Simulation summary

According to r²SCAN+SOC, Va$_\text{In}^{0}$ in hexagonal Ti$_3$Rh$_2$In$_3$ (P$\bar{6}$2m) (24-atom cell) has a DOS within ~0.4 eV of E$_F$ of 0.680 states/eV per atom.

At the sX-LDA level, Zn substituting for In in MgAgCuIn (F-43m) (1 in 8) shows a DOS within ~0.4 eV of E$_F$ of 0.193 states/eV per atom.

At the HSE06 level, Al$_\text{Ge}$ in tetragonal SrAgCuGe$_2$ (I$\bar{4}$m2) (10% Al) shows a DOS within ~0.4 eV of E$_F$ of 0.281 states/eV per atom.

At the HSE06 level, Sb$_\text{As}^{0}$ (5-fold site) in tetragonal ordered LaIr$_2$Sb$_{0.5}$As$_{1.5}$ (P$\bar{4}$m2) (30-atom cell) shows a DOS within ~0.4 eV of E$_F$ of 0.351 states/eV per atom.

At the r²SCAN+rVV10 level, MAX-phase Ti$_2$GaC shows a DOS within ~0.4 eV of E$_F$ of 0.355 states/eV per atom.

According to optPBE-vdW, Ca$_\text{i}^{0}$ in trigonal ordered Ba$_{0.5}$Ca$_{0.5}$CuSi (P$\bar{3}$m1) (24-atom cell) has a DOS within ~0.4 eV of E$_F$ of 0.517 states/eV per atom.

At the AM05 level, Ir$_\text{Co}$ (site 2 of 3) in tetragonal Ti$_2$Co$_3$Ni$_4$Al$_5$ (P4mm) (16.7% Ir) shows a DOS within ~0.4 eV of E$_F$ of 0.707 states/eV per atom.

At the TPSS level, tetragonal Hf$_2$IrSi$_2$ (P4/mbm) shows a DOS within ~0.4 eV of E$_F$ of 0.356 states/eV per atom.

At the r²SCAN+D3(BJ)-ATM level, Ca$_\text{Sr}$ in tetragonal SrRu$_2$GeP (I4mm) (20% Ca) shows a DOS within ~0.4 eV of E$_F$ of 0.430 states/eV per atom.

At the HSE06 level, monoclinic PuPd$_5$Al$_2$ (C2/m) shows a DOS within ~0.4 eV of E$_F$ of 0.210 states/eV per atom and a largest local magnetic moment (spin contribution) of 4.757 μB.

According to r²SCAN+D3(BJ), triclinic ordered HfNbSe$_{0.5}$S$_{1.5}$Te$_2$ (P1) (remark: doubtful: the average over energy may be far from the value at the Fermi level itself, and can even change the other way) has a DOS within ~0.4 eV of E$_F$ of 0.465 states/eV per atom.

According to vdW-DF2, Va$_\text{Al}^{0}$ (site 1 of 2) in rhombohedral Pt$_2$NiCuAl$_2$ (R3m) (24-atom cell) has a DOS within ~0.4 eV of E$_F$ of 0.616 states/eV per atom.